At the DFT (r2SCAN) level, Zr2TaGe2 in P4/mbm, no. 127 shows an average volume per atom of 18 Å³ per atom. At the r2SCAN+D3(BJ)-ATM level, Cs2VF4 in I4/mmm, no. 139 (remark: not the ground state) shows an average volume per atom of 19 Å³ per atom. According to DFT (r2SCAN), zinc-blende SiGe in F-43m has an average volume per atom of 21 Å³ per atom. According to PBEsol+U, MgZn2NiO4 in Cmmm, no. 65 has an average volume per atom of 9 Å³ per atom. According to PET-MAD-S 1.6 (machine-learned potential), TlHF2 in I4/mcm, no. 140 has an average volume per atom of 15 Å³ per atom. According to r2SCAN+SOC, La3Cu in P4/mmm, no. 123 has an average volume per atom of 31 Å³ per atom. At the r2SCAN+rVV10 level, NbMoCr2C2 in P4mm, no. 99 shows an average volume per atom of 11 Å³ per atom. At the DFT (PBEsol) level, Zr3Ni4Bi2Sb2 in I-42m, no. 121 shows an average volume per atom of 20 Å³ per atom. At the r2SCAN+D3(BJ) level, ordered TiS0.5Te1.5 in Pm, no. 6 shows an average volume per atom of 26 Å³ per atom. According to DFT (r2SCAN), Ta4Nb5Rh in P4/mmm, no. 123 has an average volume per atom of 18 Å³ per atom. According to DFT-LDA, CdZnHg2STe3 in Amm2 has an average volume per atom of 30 Å³ per atom. At the DFT (PBEsol) level, CaPdAlSi2 in I-4m2, no. 119 shows an average volume per atom of 17 Å³ per atom. According to PET-MAD-S 1.6 (machine-learned potential), Ba2IrRhSb2F2 in P-4m2, no. 115 has an average volume per atom of 23 Å³ per atom. According to PET-OMAD-S (machine-learned potential), Ti15In6BiAs2 in Fmmm has an average volume per atom of 17 Å³ per atom. According to PET-OMat-S (machine-learned potential), TaW3N4 in P-6m2, no. 187 has an average volume per atom of 11 Å³ per atom. According to DFT (r2SCAN), PtIn in Pm-3m, no. 221 has an average volume per atom of 18 Å³ per atom.